Simulation summary

Sc3TaN4 (Cmmm); PBEsol; lattice constant a: 6.280 Å; b: 8.829 Å; c: 3.117 Å; mass density: 7.144 g cm⁻³; nearest-neighbor distance averaged over all atoms: 2.186 Å
TaAgAl2 (P4/mmm); PBEsol; lowest optical phonon frequency at Γ (imaginary shown as negative): 67.24 1/cm
BaBi2S3O3 (Cm); r²SCAN+D3(BJ); average electron effective mass: 0.27 mₑ
Sr2ZrTiO6 (C2/m), +0.8% biaxial strain in the (001) plane; LDA+U; computed smallest direct gap: 2.826 eV
MgTaPt2 (P4/mmm); PBEsol; ΔH_f: -0.75 eV atom⁻¹
Ni4AuAl3 (P4/mmm); PBEsol; V/N: 12.2 Å³ per atom
ZrPd2Au (I4/mmm); EAM (force field) (remark: without LO-TO splitting); ω_max(Γ): 196 1/cm
Li2Ag2TiS4 (C222); r²SCAN; ΔH_f: -0.93 eV atom⁻¹
hcp Al (P63/mmc), -0.8% uniaxial strain along [0001]; GW (G₀W₀@PBEsol); computed band-gap energy: 0.00 eV [experiment: unstrained Al (Fm-3m): band gap = 0 eV (a metal, no gap)]
Sr2Cu2Ga (Immm); PBEsol; longitudinal sound velocity v_l (polycrystalline): 3.359 km s⁻¹; v_t (polycrystal): 1.883 km s⁻¹; θ_D from the mean sound velocity: 219.6 K
Mg6TiO8 (Fm-3m), -0.75% strain applied along the [001] axis; HSE06; computed smallest direct gap: 5.587 eV; ΔE vs. the undeformed cell: 0.373 meV/atom; uniaxial stress (tension positive): -1.615 GPa
Na2YAgI5Br (P1); HSE06; computed band-gap energy: 4.14 eV